r2SCAN predicts that MoCu5 [No. 65] has a DOS within ~0.2 eV of E_F of 0.498 states/eV per atom.